DFT results

detailed balance with unit sticking on optB88-vdW//rev-vdW-DF2 gives AlI adsorbate on Ni$_2$Al$_3$(10-11), Al-terminated (remark: the same calculation in rev-vdW-DF2 missed its lab check on binding energies) a log10 of the desorption rate constant in s⁻¹ (200 °C) of -7.6, a log10 of the desorption rate constant in s⁻¹ (300 °C) of -3.5 and a log10 of the desorption rate constant in s⁻¹ (400 °C) of -0.6.
detailed balance with unit sticking on r2SCAN+rVV10//rev-vdW-DF2 gives Al(dmap)Cl2 adsorbed on Al/Cu-terminated θ-CuAl2(101) (dmap: 1-dimethylamino-2-propoxide) (remark: the same calculation in rev-vdW-DF2 missed its lab check on binding energies) a log10 of the desorption rate constant in s⁻¹ (200 °C) of -2.0, a log10 of the desorption rate constant in s⁻¹ (300 °C) of 1.4 and a log10 of the desorption rate constant in s⁻¹ (400 °C) of 3.8.
detailed balance with unit sticking on RPBE//rev-vdW-DF2 gives CH3C(CH2)NH2 adsorbed on Al/Cu-terminated η2-CuAl(001) (axes b < c < a) (remark: the same calculation in rev-vdW-DF2 missed its lab check on binding energies) a log10 of the desorption rate constant in s⁻¹ (200 °C) of 8.6, a log10 of the desorption rate constant in s⁻¹ (300 °C) of 10.4 and a log10 of the desorption rate constant in s⁻¹ (400 °C) of 11.6.